Calculated properties

We ran MS-B86bl on NaLiZnTe₂(112̄0) surface in P3m1 (6.6 Å film) and found that its calculated minimum direct energy gap is 2.216 eV. When CoTeBr in C2/m is calculated with N12-SX, the calculated minimum direct energy gap is 1.815 eV.